Calculated properties

formula  space group  case  theory  result
Nb2Ba2O7  C2/m, No. 12  +1.5% uniaxial deformation along [010]  mBEEF  atomic volume 20.6 A^3/atom
Li2NaF3  Immm, No. 71  -  AM05  elastic Debye temperature θD 486.8 K